DFT results

Q: What does DFT-HSE06 give for CsTiI3 (No. 194) (+2% equibiaxial strain in (10-10), other strain components zero)?
A: The largest single-site spin moment (m_max) is 1.547 μ_B.

Q: What does DFT-PBEsol give for CdSiP2 (I-42d) (-2.4% uniaxial strain along [110], other dimensions held)?
A: The me* is 0.33 m_0.